Simulation summary

crystal; space group; system; theory; remark; result
4H-silicon carbide; P6₃mc; substitutional iron on the silicon site (FeSi), ground-state configuration in each charge state; DD-r²SCAN; not checked against measurements; "Ω_rel for q = -1 with EF at the valence-band maximum 4.8 Å^3; relaxation volume for q = -1, EF at the CBM 4.3 Å^3; change in formation energy per unit tensile biaxial strain in the (001) plane for charge state -1 with the Fermi level at the valence band maximum -95 meV/%; dE_f/dε (uniaxial stress ∥ [100], tensile ε > 0, q = -1, EF = E_VBM) -38 meV/%"
zircon (ZrSiO₄); -; vacant silicon site (VSi), ground-state configuration in each charge state; HSEsol; "the same atoms are lower as another defect; a doubtful state; not checked against measurements"; Ω_rel at q = 0 3.9 Å^3
cubic NiAl (nickel monoaluminide); Pm3̄m; off-center substitutional N at the Ni site; r²SCAN; -; "ΔV_rel, 216-site supercell 1.8 Å^3; shortest defect–Ni distance 1.91 Å; off-center displacement of the N defect atom 1.26 Å; QTAIM charge of the N defect atom -2.32 e"
tetragonal HfSiO₄ (hafnium silicate); I4₁/amd; lanthanum interstitial (Laᵢ), in the energetically most favorable arrangement on its migration route; r²SCAN; not checked against measurements; "Ω_rel for q = +3 with EF at the valence-band maximum 23.7 Å^3; relaxation volume for q = +3, EF at the CBM 35.6 Å^3"
rutile tin dioxide; P4₂/mnm; substitutional magnesium on the tin site (MgSn), ground-state configuration in each charge state; HSE06; not checked against measurements; "Ω_rel for q = -2 with EF at the valence-band maximum 2.0 Å^3; relaxation volume for q = -2, EF at the CBM -15.7 Å^3; change in formation energy per unit tensile biaxial strain in the (001) plane for charge state -2 with the Fermi level at the valence band maximum -50 meV/%; dE_f/dε (uniaxial stress ∥ [100], tensile ε > 0, q = -2, EF = E_VBM) -10 meV/%"
cubic C (carbon); Fd3̄m; boron–boron complex (BC–BC), ground-state configuration in each charge state; r²SCAN; -; "Ω_rel at q = 0 4.2 Å^3; biaxial strain coefficient of the formation energy, (001) plane, tensile strain positive, charge state q = 0 -213 meV/%; strain derivative of the defect formation energy for uniaxial stress along [110] (tensile strain positive), charge state 0, minimum over defect orientations -131 meV/%; strain derivative of the defect formation energy for uniaxial stress along [110] (tensile strain positive), charge state 0, maximum over defect orientations -79 meV/%"
B1 titanium carbide; -; substitutional tin on the titanium site (SnTi); PBEsol; not checked against measurements; "V_rel 6.6 Å^3; dE_f/dε for biaxial strain in the (001) plane, tension positive -171 meV/%; strain derivative of the defect formation energy under uniaxial tension along [100] -70 meV/%"
wurtzite AlN; P63mc; Cr on Al's site, in its lowest form at each charge; r²SCAN; not checked against measurements; "Ω_rel for q = +1 with EF at the valence-band maximum 0.9 Å^3; relaxation volume for q = +1, EF at the CBM 7.7 Å^3; change in formation energy per unit tensile biaxial strain in the (001) plane for charge state +1 with the Fermi level at the valence band maximum 67 meV/%; dE_f/dε (uniaxial stress ∥ [100], tensile ε > 0, q = +1, EF = E_VBM) 24 meV/%"
bixbyite indium oxide; -; vacancy–hafnium complex (VIn–HfIn), in the energetically most favorable arrangement on its migration route; PBEsol; not checked against measurements; "Ω_rel for q = -2 with EF at the valence-band maximum 3.1 Å^3; relaxation volume for q = -2, EF at the CBM -7.5 Å^3"
hexagonal Si (silicon); P6₃/mmc; Si-site S substitution at the I3 (T2) fault lying in the (0001) plane, net charge 0 e; r²SCAN (VASP); -; relaxation volume at a bulk-like site far from the fault plane 0.2 Å^3
rock-salt zirconium nitride; -; substitutional tungsten on the zirconium site (WZr); RPBE; not checked against measurements; "V_rel -4.5 Å^3; dE_f/dε for biaxial strain in the (001) plane, tension positive 103 meV/%; strain derivative of the defect formation energy under uniaxial tension along [100] 43 meV/%"
NbSi2; P6222; interstitial C; r²SCAN; -; "ΔV_rel, 243-site supercell 3.3 Å^3; shortest defect–Si distance 2.00 Å; QTAIM charge of the C defect atom -2.54 e"
beta-gallium oxide; -; hydrogen–vacancy complex (Hᵢ–Va_Ga), ground-state configuration in each charge state; HSE06; not checked against measurements; "Ω_rel for q = -2 with EF at the valence-band maximum 0.2 Å^3; relaxation volume for q = -2, EF at the CBM -14.6 Å^3; change in formation energy per unit tensile biaxial strain in the (001) plane for charge state -2 with the Fermi level at the valence band maximum 157 meV/%; dE_f/dε (uniaxial stress ∥ [100], tensile ε > 0, q = -2, EF = E_VBM) -53 meV/%"
corundum (alumina); -; substitutional mercury on the aluminum site (HgAl), ground-state configuration in each charge state; HSE06; not checked against measurements; "Ω_rel for q = +1 with EF at the valence-band maximum 11.8 Å^3; relaxation volume for q = +1, EF at the CBM 20.1 Å^3"
cubic Cu (copper); Fm3̄m; indium-vacancy complex (VCu–InCu), in the energetically most favorable arrangement on its migration route; RPBE; the same calculation in PBEsol missed its lab check; V_rel 5.7 Å^3
beta-silicon nitride; P6₃/m; hydrogen–hydrogen complex (Hᵢ–Hᵢ), ground-state configuration in each charge state; r²SCAN; "the pair may not be bound; not checked against measurements"; "Ω_rel for q = +2 with EF at the valence-band maximum 4.7 Å^3; relaxation volume for q = +2, EF at the CBM 9.3 Å^3; change in formation energy per unit tensile biaxial strain in the (001) plane for charge state +2 with the Fermi level at the valence band maximum -163 meV/%; dE_f/dε (uniaxial stress ∥ [100], tensile ε > 0, q = +2, EF = E_VBM) -47 meV/%"